Relaxed structures from a DFT study of these cases:
- an O vacancy with added N near the interface of orthorhombic HfO2(100) on amorphous SiO2
- an O vacancy near the interface of orthorhombic HfO2(100) on amorphous SiO2

They can include metastable forms and reference structures, such as a clean host or a free molecule. Learned potentials proposed many of the starting structures, and made any amorphous part.

A periodic cell (Hf50NO173Si37, charge -4, net moment 1 μB), relaxed in r2SCAN:
261
Lattice="11.2608 0 0 0.0512 11.2991 0 0 0 25.829" pbc="T T T"
O 11.176 10.226 0.04
O 2.877 5.991 0.117
O 9.652 7.98 0.094
O 6.736 1.013 0.178
O 9.299 1.907 0.223
O 4.933 7.566 0.19
O 0.378 6.802 0.309
O 7.249 8.783 0.269
O 4.824 4.081 0.363
O 2.467 10.914 0.394
Hf 9.095 4.104 0.89
Hf 2.395 1.862 0.976
Hf 1.101 5.014 1.046
Hf 3.567 9.304 1.13
Hf 11.232 8.588 1.227
Hf 4.592 5.795 1.285
Hf 6.845 10.579 1.327
Hf 10.44 0.675 1.441
Hf 5.872 2.776 1.361
Hf 8.154 7.312 1.565
O 8.825 10.806 1.713
O 4.216 1.585 1.776
O 10.916 3.603 1.768
O 6.53 6.111 1.781
O 1.867 8.409 1.87
O 7.65 3.314 2.399
O 2.028 3.387 2.449
O 9.013 5.454 2.446
O 5.228 10.05 2.365
O 0.977 1.103 2.452
O 3.095 5.561 2.592
O 4.169 7.829 2.642
O 9.894 7.963 2.628
O 6.454 0.991 2.742
O 11.021 10.235 2.672
O 7.44 9.032 2.834
O 5.23 4.063 2.948
O 0.656 6.123 2.931
O 2.997 10.655 3.02
O 9.769 1.649 3.123
Hf 4.592 0.482 3.606
Hf 0.243 2.876 3.619
Hf 7.096 5.225 3.608
Hf 2.402 7.308 3.608
Hf 9.262 9.742 3.702
Hf 5.73 8.443 3.945
Hf 7.896 1.864 4.011
Hf 3.422 4.074 3.997
Hf 10.121 6.34 4.01
Hf 1.265 10.865 3.99
O 3.475 1.972 4.424
O 10.282 4.213 4.516
O 5.674 6.417 4.488
O 1.24 8.765 4.487
O 8.102 11.116 4.556
O 0.506 1.316 5.015
O 5.082 10.305 5.001
O 7.252 3.595 5.055
O 2.716 5.821 5.09
O 9.488 8.162 5.092
O 1.661 3.561 5.205
O 3.917 8.062 5.234
O 6.14 1.317 5.284
O 8.468 5.78 5.282
O 10.703 10.373 5.25
O 4.595 4.231 5.734
O 0.133 6.54 5.709
O 6.913 8.773 5.671
O 2.477 11.064 5.708
O 9.111 2.029 5.761
Hf 2.304 1.829 6.257
Hf 9.064 4.061 6.303
Hf 4.532 6.327 6.269
Hf 0.065 8.614 6.255
Hf 6.823 10.879 6.251
Hf 10.321 0.646 6.605
Hf 5.836 2.893 6.632
Hf 1.325 5.147 6.63
Hf 8.091 7.412 6.605
Hf 3.658 9.643 6.58
O 4.123 1.721 7.124
O 6.382 6.208 7.103
O 1.912 8.513 7.108
O 8.646 10.769 7.143
O 10.89 3.978 7.167
O 0.844 1.147 7.569
O 5.411 10.2 7.629
O 7.601 3.436 7.712
O 3.113 5.664 7.677
O 9.874 7.933 7.651
O 11.006 10.19 7.805
O 6.498 1.167 7.899
O 1.975 3.403 7.882
O 8.726 5.678 7.862
O 4.265 7.959 7.851
O 0.748 6.249 8.346
O 7.5 8.521 8.344
O 3.076 10.75 8.344
O 9.738 1.739 8.41
O 5.221 3.96 8.406
Hf 4.716 0.651 8.919
Hf 0.198 2.89 8.941
Hf 6.899 5.211 8.907
Hf 2.493 7.425 8.861
Hf 9.193 9.719 8.869
Hf 1.24 10.823 9.14
Hf 10.161 6.403 9.191
Hf 7.888 1.914 9.316
Hf 3.388 4.033 9.331
Hf 5.676 8.702 9.293
O 1.201 8.742 9.641
O 5.673 6.61 9.691
O 3.46 1.96 9.8
O 10.259 4.332 9.822
O 8.129 11.178 9.853
O 0.63 1.25 10.078
O 9.549 8.15 10.238
O 5.135 10.454 10.245
O 2.699 5.869 10.256
O 10.67 10.365 10.336
O 7.252 3.698 10.368
O 8.37 5.948 10.413
O 3.872 8.223 10.541
O 6.134 1.453 10.552
O 1.588 3.581 10.577
O 4.611 4.385 11.013
O 11.273 6.559 11.017
O 6.961 8.91 10.99
O 9.102 2.183 11.099
O 2.273 10.818 11.055
Hf 4.42 6.448 11.44
Hf 0.139 8.655 11.415
Hf 8.977 4.225 11.492
Hf 2.211 1.576 11.571
Hf 6.766 10.946 11.629
Hf 10.108 0.489 11.687
Hf 1.228 5.259 11.845
Hf 8.2 7.523 11.839
Hf 5.739 3.019 12.01
O 6.35 6.349 12.156
O 1.833 8.289 12.312
Hf 3.336 9.602 12.339
O 10.817 4.006 12.503
O 8.499 11.081 12.517
N 0.382 1.41 12.65
O 2.994 5.826 12.843
O 9.884 8.096 12.89
O 10.989 10.214 12.912
O 3.423 0.691 13.014
O 8.741 5.759 12.985
O 6.067 1.241 13.083
O 5.276 10.272 13.114
O 1.934 3.359 13.241
O 7.44 3.735 13.224
O 4.602 7.707 13.219
Si 0.313 2.854 13.374
Si 6.086 7.182 13.583
O 7.303 8.196 13.592
O 4.572 3.443 13.667
Si 4.834 0.434 13.765
O 0.78 5.889 13.782
Si 10.314 9.218 13.988
Si 7.774 5.077 14.115
Si 2.259 6.129 14.326
O 2.731 9.819 14.265
Si 3.161 3.541 14.373
O 6.454 5.945 14.622
O 11.097 2.85 14.901
O 0.287 8.706 14.896
O 9.168 9.594 15.087
O 2.865 4.896 15.202
Si 1.868 8.897 15.225
O 2.507 7.407 15.273
O 4.801 0.669 15.406
O 2.848 2.347 15.452
O 8.678 4.964 15.477
O 0.396 0.345 15.955
Si 11.09 1.843 16.142
Si 4.096 1.823 16.319
O 9.523 1.642 16.54
O 5.032 3.155 16.536
O 9.478 7.358 16.46
Si 9.169 8.952 16.576
Si 9.382 5.762 16.691
O 1.762 9.53 16.755
O 10.788 5.036 17.065
Si 0.532 10.509 17.128
O 0.59 2.649 17.333
O 7.479 3.077 17.307
O 7.731 9.151 17.374
O 10.368 9.725 17.379
Si 6.017 3.575 17.732
O 3.665 1.4 17.847
Si 8.701 2.179 17.808
Si 11.065 3.822 18.113
O 6.062 5.15 18.145
O 8.606 5.553 18.088
O 0.756 0.069 18.487
O 8.103 0.919 18.614
O 9.712 3.096 18.694
Si 7.04 8.903 18.84
O 5.561 2.734 19.039
Si 7.316 5.8 18.98
O 5.428 9.04 19.142
Si 4.234 1.851 19.311
O 7.291 7.375 19.254
O 0.663 4.329 19.359
O 1.29 6.896 19.686
O 7.749 9.931 19.867
Si 8.406 0.076 19.951
O 0.593 9.377 20.002
Si 0.316 10.95 19.964
O 4.68 0.531 20.106
O 10.018 11.19 20.157
O 3.289 2.672 20.366
O 7.461 5.068 20.406
Si 1.151 5.44 20.39
O 3.09 8.711 20.434
Si 1.546 8.235 20.566
Si 4.699 8.774 20.594
O 2.617 5.095 20.939
O 0.983 0.479 21.127
O 7.888 0.917 21.2
O 5.073 4.369 21.174
O 5.23 7.428 21.313
Si 3.566 3.904 21.431
Si 4.669 0.18 21.694
Si 6.572 4.623 21.681
O 0.151 5.554 21.657
O 5.099 9.92 21.671
O 1.008 7.979 22.07
O 7.217 3.268 22.244
O 3.239 0.404 22.331
Si 7.202 1.675 22.419
O 5.695 1.107 22.521
Si 1.68 0.685 22.565
O 6.502 5.767 22.817
Si 0.425 6.653 22.84
Si 5.466 7.02 22.88
O 3.398 3.664 23.021
O 1.405 2.177 23.12
O 4.069 6.672 23.575
O 10.339 6.813 23.692
O 6.168 8.215 23.72
O 1.224 10.901 23.656
O 8.052 1.371 23.752
O 1.627 6.229 23.795
Si 2.517 2.864 24.151
Si 2.829 6.962 24.636
O 3.303 1.714 24.928
O 2.676 8.491 25.099
Si 7.885 1.875 25.271
Si 10.131 6.466 25.3
Si 5.876 8.626 25.254
Si 1.163 11.061 25.26
O 1.888 3.591 25.495
O 10.664 4.826 25.513
O 7.383 3.38 25.584
O 5.197 10.049 25.614
O 0.614 1.242 25.738
O 8.587 5.895 25.771

A periodic cell (Hf50NO173Si37, charge +2, net moment 1 μB), relaxed in r2SCAN:
261
Lattice="11.2608 0 0 0.0512 11.2991 0 0 0 25.829" pbc="T T T"
O 9.636 7.99 -0.001
O 11.149 10.228 0.025
O 6.705 1.1 0.144
O 2.823 6.011 0.059
O 4.706 7.779 0.205
O 9.263 1.931 0.327
O 0.329 6.753 0.305
O 7.137 8.82 0.285
O 2.441 10.856 0.35
O 4.83 4.194 0.453
Hf 2.411 1.847 0.957
Hf 9.059 4.128 0.959
Hf 1.052 4.941 0.963
Hf 4.579 5.97 1.233
Hf 11.267 8.572 1.17
Hf 3.633 9.504 1.344
Hf 6.828 10.723 1.251
Hf 10.432 0.614 1.428
Hf 5.86 2.824 1.355
Hf 8.184 7.396 1.389
O 8.766 10.691 1.727
O 4.231 1.579 1.805
O 6.508 6.214 1.848
O 1.934 8.417 1.759
O 10.856 3.694 1.86
O 7.67 3.33 2.425
O 2.012 3.395 2.447
O 0.966 1.08 2.461
O 9.902 7.904 2.538
O 5.368 10.087 2.463
O 3.215 5.577 2.6
O 8.832 5.606 2.569
O 6.491 1.032 2.718
O 4.178 7.903 2.704
O 11.013 10.186 2.662
O 0.724 6.131 2.923
O 7.499 8.614 3.016
O 3.051 10.672 3.035
O 9.778 1.604 3.121
O 5.297 3.947 3.074
Hf 0.266 2.837 3.62
Hf 7.022 5.094 3.631
Hf 2.418 7.29 3.601
Hf 4.666 0.565 3.663
Hf 9.252 9.656 3.702
Hf 7.939 1.818 4.011
Hf 3.42 4.062 3.989
Hf 10.259 6.285 3.998
Hf 5.67 8.55 4.007
Hf 1.249 10.85 3.991
O 3.475 1.964 4.467
O 10.298 4.218 4.511
O 5.811 6.491 4.487
O 1.254 8.743 4.453
O 8.067 11.049 4.527
O 0.502 1.285 5.032
O 9.536 8.074 5.035
O 5.048 10.321 5.043
O 7.273 3.56 5.052
O 2.744 5.804 5.073
O 1.669 3.534 5.214
O 8.438 5.804 5.193
O 10.694 10.332 5.245
O 6.132 1.296 5.283
O 3.936 8.046 5.261
O 4.639 4.239 5.722
O 0.18 6.502 5.707
O 6.926 8.79 5.713
O 2.451 11.032 5.719
O 9.119 2.008 5.764
Hf 0.089 8.582 6.245
Hf 2.294 1.791 6.274
Hf 9.068 4.068 6.269
Hf 4.561 6.314 6.262
Hf 6.831 10.857 6.279
Hf 10.316 0.615 6.609
Hf 5.821 2.875 6.643
Hf 1.356 5.103 6.636
Hf 8.092 7.384 6.576
Hf 3.641 9.63 6.61
O 6.401 6.189 7.1
O 1.923 8.482 7.104
O 4.111 1.715 7.188
O 10.894 3.951 7.163
O 8.647 10.752 7.165
O 0.831 1.112 7.596
O 9.877 7.904 7.606
O 7.602 3.42 7.696
O 3.149 5.616 7.658
O 5.411 10.179 7.667
O 8.748 5.64 7.81
O 4.281 7.925 7.841
O 11 10.148 7.813
O 6.499 1.129 7.92
O 1.988 3.356 7.912
O 0.772 6.213 8.339
O 7.513 8.483 8.344
O 9.735 1.728 8.414
O 5.239 3.917 8.42
O 3.068 10.754 8.37
Hf 2.536 7.349 8.843
Hf 4.725 0.608 8.936
Hf 0.189 2.849 8.919
Hf 6.914 5.207 8.897
Hf 9.205 9.65 8.857
Hf 10.167 6.347 9.133
Hf 1.216 10.77 9.141
Hf 7.87 1.947 9.282
Hf 3.423 3.987 9.334
Hf 5.685 8.65 9.285
O 1.253 8.69 9.61
O 5.649 6.556 9.67
O 10.304 4.312 9.836
O 8.285 11.215 9.924
O 3.521 1.905 9.988
O 0.584 1.201 10.113
O 2.708 5.767 10.231
O 9.603 8.072 10.186
O 5.109 10.406 10.276
O 7.253 3.717 10.378
O 8.38 5.957 10.376
O 10.712 10.248 10.386
O 3.871 8.138 10.525
O 6.164 1.439 10.574
O 1.61 3.449 10.601
O 7.02 8.931 10.929
O 4.64 4.281 11.04
O 11.268 6.472 11.03
O 9.044 2.22 11.065
O 2.248 10.779 11.072
Hf 0.219 8.482 11.337
Hf 4.435 6.361 11.441
Hf 9.813 0.425 11.47
Hf 2.173 1.479 11.501
Hf 8.989 4.268 11.467
Hf 6.699 10.931 11.651
Hf 1.198 5.1 11.826
Hf 8.261 7.601 11.833
Hf 5.887 3.036 12.082
O 6.396 6.403 12.105
O 1.85 8.269 12.325
Hf 3.41 9.504 12.277
O 10.776 3.727 12.493
O 8.428 11.061 12.572
N 0.153 1.093 12.746
O 9.921 8.753 12.74
O 2.938 5.751 12.78
O 3.48 0.852 12.91
O 8.838 5.863 12.956
O 6.075 1.263 13.092
O 7.471 3.854 13.148
O 5.261 10.312 13.088
O 1.799 3.088 13.244
O 4.608 7.697 13.156
O 11.063 11.011 13.163
Si 0.177 2.65 13.504
O 4.447 3.339 13.509
Si 6.116 7.234 13.537
O 7.327 8.268 13.531
O 0.71 5.736 13.705
Si 4.814 0.465 13.778
Si 10.334 9.682 14.034
Si 7.846 5.183 14.098
O 2.85 9.832 14.176
Si 3.089 3.406 14.349
Si 2.182 6.043 14.266
O 6.499 6.009 14.569
O 0.359 8.971 14.658
O 10.94 2.622 14.983
O 2.785 4.795 15.108
O 2.411 7.377 15.107
Si 1.926 8.924 15.115
O 9.212 9.8 15.175
O 4.789 0.66 15.393
O 8.724 4.972 15.421
O 2.827 2.256 15.455
O 0.404 0.255 16.066
Si 11.008 1.699 16.316
Si 4.102 1.81 16.35
O 9.506 7.391 16.264
O 5.017 3.166 16.457
Si 9.419 5.813 16.636
Si 9.222 8.964 16.599
O 9.47 1.472 16.74
O 1.858 9.44 16.66
O 10.804 5.041 16.984
O 7.466 3.123 17.231
Si 0.649 10.37 17.19
O 0.546 2.604 17.381
O 7.8 9.151 17.395
O 10.501 9.567 17.413
Si 6.003 3.645 17.654
O 3.694 1.399 17.865
Si 8.622 2.231 17.89
O 6.079 5.229 18.011
O 8.621 5.689 18.016
Si 11.047 3.855 18.081
O 1.05 11.109 18.569
O 9.666 3.209 18.672
O 7.907 1.105 18.786
Si 7.307 5.857 18.906
Si 7.061 8.945 18.86
O 5.518 2.87 18.985
O 5.445 9.128 19.145
O 0.735 4.386 19.24
Si 4.263 1.914 19.317
O 7.25 7.41 19.275
O 1.321 6.968 19.685
O 10.005 0.031 19.858
O 7.8 9.968 19.868
Si 8.419 0.129 19.963
Si 0.325 10.921 20.003
O 4.785 0.636 20.132
O 7.436 5.054 20.297
Si 1.151 5.479 20.308
O 3.283 2.705 20.361
O 3.058 8.84 20.426
O 0.453 9.364 20.362
Si 4.678 8.862 20.571
Si 1.565 8.251 20.652
O 2.559 5.111 20.99
O 0.93 0.543 21.14
O 5.051 4.432 21.183
O 8.053 0.83 21.349
O 5.152 7.487 21.294
Si 3.554 3.933 21.419
O 0.037 5.551 21.496
Si 6.585 4.645 21.602
Si 4.712 0.244 21.704
O 5.091 9.972 21.683
O 7.23 3.285 22.168
O 1.23 7.783 22.188
O 3.26 0.485 22.318
Si 7.261 1.7 22.414
Si 1.69 0.706 22.535
O 5.762 1.114 22.569
O 6.549 5.825 22.732
Si 0.407 6.481 22.762
Si 5.453 7.016 22.808
O 3.426 3.647 23.024
O 1.397 2.163 23.178
O 4.067 6.537 23.514
O 1.258 10.895 23.639
O 1.537 5.796 23.709
O 10.357 6.731 23.657
O 8.113 1.49 23.779
O 6.028 8.224 23.752
Si 2.544 2.852 24.129
Si 2.729 6.642 24.4
O 2.302 8.214 24.766
O 3.336 1.735 24.974
Si 10.129 6.429 25.245
Si 5.75 8.729 25.242
Si 1.134 11.07 25.221
Si 7.902 1.959 25.271
O 1.901 3.567 25.513
O 10.616 4.769 25.514
O 7.389 3.45 25.641
O 5.153 10.18 25.68
O 0.598 1.235 25.77
O 8.585 5.896 25.798

A periodic cell (Hf50NO173Si37, charge +3), relaxed in r2SCAN:
261
Lattice="11.2608 0 0 0.0512 11.2991 0 0 0 25.829" pbc="T T T"
O 9.665 7.961 0.008
O 11.174 10.221 0.037
O 6.704 1.085 0.144
O 2.879 6.001 0.123
O 4.937 7.645 0.222
O 9.266 1.925 0.33
O 0.357 6.763 0.34
O 7.246 8.839 0.257
O 2.476 10.929 0.345
O 4.843 4.157 0.419
Hf 2.377 1.835 0.983
Hf 9.074 4.104 0.976
Hf 1.103 4.972 1.039
Hf 3.59 9.336 1.139
Hf 11.265 8.583 1.197
Hf 6.811 10.69 1.237
Hf 5.867 2.788 1.348
Hf 4.626 5.891 1.298
Hf 10.417 0.605 1.431
Hf 8.192 7.374 1.4
O 8.756 10.693 1.741
O 4.211 1.587 1.788
O 10.874 3.683 1.862
O 6.566 6.165 1.862
O 1.879 8.42 1.865
O 7.66 3.306 2.43
O 5.324 10.038 2.394
O 0.946 1.067 2.456
O 2.009 3.359 2.457
O 9.891 7.89 2.544
O 3.149 5.542 2.597
O 8.859 5.573 2.575
O 4.166 7.845 2.646
O 6.456 1.007 2.715
O 10.996 10.177 2.673
O 0.709 6.105 2.946
O 5.272 4.008 3.017
O 7.482 8.604 2.997
O 3.022 10.642 2.996
O 9.765 1.599 3.123
Hf 4.606 0.502 3.61
Hf 0.246 2.813 3.632
Hf 7.036 5.076 3.639
Hf 2.425 7.281 3.615
Hf 9.239 9.643 3.706
Hf 7.915 1.788 4.013
Hf 3.41 4.04 3.995
Hf 10.254 6.27 4.014
Hf 5.642 8.539 3.963
Hf 1.259 10.816 3.979
O 3.477 1.941 4.459
O 10.291 4.2 4.522
O 5.796 6.476 4.467
O 1.239 8.723 4.476
O 8.054 11.03 4.525
O 0.5 1.257 5.032
O 7.259 3.533 5.048
O 9.522 8.055 5.037
O 5.039 10.295 5.019
O 2.737 5.778 5.082
O 1.661 3.51 5.216
O 8.425 5.783 5.194
O 3.913 8.028 5.228
O 6.132 1.27 5.293
O 10.675 10.312 5.253
O 4.642 4.219 5.71
O 0.169 6.484 5.721
O 6.905 8.765 5.69
O 2.453 11.015 5.711
O 9.114 1.988 5.761
Hf 4.556 6.297 6.244
Hf 0.075 8.568 6.249
Hf 2.288 1.768 6.267
Hf 9.061 4.045 6.269
Hf 6.82 10.831 6.267
Hf 10.309 0.596 6.606
Hf 5.815 2.846 6.635
Hf 1.351 5.083 6.636
Hf 8.075 7.372 6.567
Hf 3.633 9.61 6.599
O 6.39 6.171 7.091
O 1.917 8.47 7.103
O 4.101 1.699 7.191
O 10.885 3.936 7.168
O 8.634 10.736 7.163
O 0.827 1.094 7.604
O 9.859 7.89 7.607
O 7.592 3.401 7.692
O 3.149 5.597 7.657
O 5.397 10.164 7.663
O 8.737 5.622 7.805
O 4.277 7.907 7.823
O 10.991 10.133 7.821
O 6.489 1.109 7.928
O 1.979 3.341 7.911
O 0.769 6.202 8.339
O 7.498 8.474 8.334
O 9.726 1.716 8.417
O 5.235 3.901 8.417
O 3.06 10.734 8.364
Hf 2.53 7.334 8.83
Hf 4.715 0.589 8.93
Hf 0.178 2.837 8.916
Hf 6.903 5.192 8.887
Hf 9.194 9.635 8.85
Hf 10.158 6.33 9.121
Hf 1.21 10.764 9.141
Hf 7.855 1.941 9.275
Hf 3.419 3.982 9.319
Hf 5.674 8.637 9.275
O 1.257 8.682 9.612
O 5.642 6.548 9.663
O 10.3 4.302 9.837
O 8.297 11.212 9.927
O 3.515 1.893 9.98
O 0.557 1.192 10.136
O 2.704 5.756 10.226
O 9.599 8.059 10.181
O 5.089 10.39 10.291
O 7.244 3.709 10.378
O 8.371 5.948 10.368
O 10.715 10.232 10.394
O 3.863 8.123 10.515
O 6.161 1.423 10.578
O 1.608 3.438 10.594
O 7.02 8.933 10.914
O 4.632 4.268 11.038
O 11.264 6.46 11.022
O 9.036 2.22 11.063
O 2.254 10.786 11.063
Hf 0.209 8.463 11.327
Hf 9.813 0.435 11.431
Hf 4.433 6.345 11.435
Hf 2.183 1.487 11.485
Hf 8.979 4.268 11.465
Hf 6.696 10.927 11.653
Hf 1.197 5.09 11.811
Hf 8.252 7.591 11.816
Hf 5.887 3.034 12.09
O 6.393 6.399 12.099
Hf 3.435 9.501 12.23
O 1.853 8.282 12.314
O 10.771 3.718 12.491
O 8.44 11.064 12.559
O 9.911 8.766 12.728
N 0.165 1.079 12.808
O 2.925 5.758 12.773
O 3.489 0.88 12.9
O 8.839 5.868 12.949
O 6.082 1.262 13.1
O 4.606 7.697 13.142
O 5.252 10.319 13.086
O 1.796 3.085 13.24
O 7.473 3.86 13.151
O 10.975 11.088 13.206
Si 0.179 2.676 13.529
O 4.449 3.354 13.515
Si 6.114 7.235 13.528
O 7.318 8.279 13.508
O 0.697 5.741 13.688
Si 4.81 0.474 13.779
Si 10.293 9.676 14.035
Si 7.855 5.19 14.102
O 2.839 9.839 14.129
Si 2.166 6.051 14.258
Si 3.09 3.413 14.354
O 6.509 6.022 14.566
O 0.358 9.017 14.62
O 10.929 2.681 15.001
O 2.769 4.804 15.101
O 2.384 7.393 15.091
Si 1.921 8.946 15.092
O 9.182 9.788 15.176
O 4.772 0.663 15.392
O 8.741 4.99 15.42
O 2.815 2.262 15.453
O 0.392 0.301 16.028
Si 10.995 1.739 16.326
O 9.529 7.404 16.282
Si 4.086 1.812 16.355
O 4.994 3.172 16.461
Si 9.225 8.973 16.616
O 1.859 9.488 16.625
O 9.457 1.497 16.738
Si 9.42 5.825 16.651
O 10.799 5.059 17.026
O 7.443 3.134 17.233
Si 0.652 10.425 17.158
O 0.53 2.629 17.404
O 7.808 9.148 17.415
O 10.511 9.61 17.39
Si 5.979 3.648 17.663
O 3.673 1.393 17.864
Si 8.6 2.242 17.893
O 6.051 5.231 18.031
O 8.589 5.702 18.009
Si 11.026 3.87 18.124
O 1.057 11.198 18.516
O 9.635 3.219 18.685
O 7.888 1.105 18.781
Si 7.286 5.859 18.916
Si 7.073 8.951 18.884
O 5.494 2.86 18.985
O 5.462 9.153 19.164
Si 4.235 1.91 19.319
O 0.685 4.385 19.311
O 7.243 7.412 19.295
O 1.274 6.976 19.671
O 10.025 0.103 19.833
O 7.842 9.969 19.876
Si 0.339 10.968 19.949
Si 8.435 0.144 19.956
O 4.746 0.634 20.145
O 0.447 9.395 20.209
O 7.43 5.05 20.302
Si 1.177 5.499 20.33
O 3.248 2.708 20.355
O 3.052 8.839 20.38
Si 1.538 8.29 20.586
Si 4.666 8.866 20.571
O 2.648 5.175 20.892
O 0.976 0.519 21.125
O 5.076 4.348 21.211
O 8.077 0.832 21.348
O 5.146 7.49 21.294
Si 3.547 3.949 21.388
Si 6.599 4.624 21.615
O 0.177 5.548 21.611
Si 4.711 0.251 21.718
O 5.053 9.972 21.7
O 1.154 7.928 22.13
O 7.281 3.285 22.189
O 3.281 0.534 22.378
Si 7.286 1.696 22.415
Si 1.696 0.691 22.537
O 5.783 1.119 22.558
O 6.53 5.808 22.734
Si 0.467 6.61 22.792
Si 5.478 7.039 22.811
O 3.317 3.727 22.994
O 1.37 2.136 23.203
O 4.102 6.675 23.591
O 1.262 10.88 23.637
O 10.373 6.758 23.658
O 6.163 8.223 23.709
O 8.126 1.465 23.786
O 1.609 6.139 23.829
Si 2.494 2.901 24.107
Si 2.829 6.902 24.572
O 3.371 1.844 24.977
Si 10.164 6.418 25.229
O 2.634 8.413 25.156
Si 5.868 8.67 25.21
Si 1.147 11.067 25.217
Si 7.903 1.944 25.271
O 1.856 3.586 25.504
O 10.662 4.78 25.536
O 7.397 3.436 25.649
O 5.191 10.094 25.617
O 0.595 1.233 25.759
O 8.626 5.872 25.799
